We ran r2SCAN on interstitial O next to a vacancy of Ca in CaSi (space group Cmcm) (remark: not checked against measurements; only metastable, as the same atoms are lower as a pair) and found that its defect formation energy relative to the lowest-energy O site at the Ca-rich limit where a native defect becomes spontaneous is 3.65 eV, its defect formation energy relative to the lowest-energy O site at the Si-rich limit where a native defect becomes spontaneous is 0.51 eV and its ΔE_f relative to the most stable O site (midpoint chemical potentials) is 1.80 eV.